Computed values

According to DFT-PBE, ReLiO4 (P1) has a calculated density of 2.36 g/cm3, an energy above the lowest-energy combination of other phases of 30 meV/atom and an E_coh of 5.56 eV per atom. Experimentally, ReLiO4 (P-1) has a density of 4.81 g/cm³.

According to DFT-r2SCAN, BaSi6 (Cmcm) has a calculated density of 3.62 g/cm3, an energy above the lowest-energy combination of other phases of 104 meV/atom, an E_coh of 4.38 eV per atom and an electronic DOS g(EF) of 0.34 per eV per atom.

According to DFT-r2SCAN, Pb2OsY2La4 (Immm) has a calculated density of 7.82 g/cm3, an energy above the lowest-energy combination of other phases of 93 meV/atom, an E_coh of 4.64 eV per atom and an electronic DOS g(EF) of 0.77 per eV per atom.

According to r²SCAN+U, CrMnO4 (Pc) has a calculated density of 4.63 g/cm3.

According to r²SCAN+rVV10, Sn2SbSe2I3 (C2/m) has a calculated density of 5.53 g/cm3, an energy above the lowest-energy combination of other phases of 12 meV/atom and an E_coh of 2.88 eV per atom.

According to DFT-r2SCAN, Ti8H7 (Fm-3m) has a calculated density of 4.47 g/cm3, an energy above the lowest-energy combination of other phases of 60 meV/atom, an E_coh of 3.92 eV per atom and an electronic DOS g(EF) of 0.89 per eV per atom.

At the DFT-r2SCAN level, Ba4CoO5 (P4/nmm) shows a calculated density of 6.08 g/cm3, an energy above the lowest-energy combination of other phases of 41 meV/atom and an E_coh of 5.15 eV per atom.

At the DFT-PBEsol level, KTlO2 (R-3m) shows a calculated density of 7.34 g/cm3.

According to r²SCAN+U, URb2Cl4F2 (C2/m) has a calculated density of 3.69 g/cm3.

According to PBE+U, V2MgO4 (P21/c) has a calculated density of 4.22 g/cm3. In the lab, V2MgO4 (magnesiocoulsonite, spinel, Fd-3m) shows a density of 4.31 g/cm³ (natural mineral).

According to DFT-r2SCAN, PtK2P2 (Cmcm) has a calculated density of 4.21 g/cm3 and an E_coh of 3.49 eV per atom.

According to r²SCAN+U, RbBiFe2O5 (P2/c) has a calculated density of 5.86 g/cm3.

At the r²SCAN+rVV10 level, AgHgOBr (P21/c) shows a calculated density of 7.89 g/cm3 and an E_coh of 2.45 eV per atom.

According to DFT-PBEsol, Sn3Hf5N (P63/mcm) has a calculated density of 12.45 g/cm3 and an electronic DOS g(EF) of 0.43 per eV per atom.

At the DFT-PBE level, KMnAlH7 (Cmme) shows a calculated density of 2.33 g/cm3, an energy above the lowest-energy combination of other phases of 50 meV/atom and an E_coh of 2.49 eV per atom.

At the r²SCAN+rVV10 level, NaLaOs4P4 (Cmmm) shows a calculated density of 10.18 g/cm3, an energy above the lowest-energy combination of other phases of 45 meV/atom, an E_coh of 6.02 eV per atom and an electronic DOS g(EF) of 0.35 per eV per atom.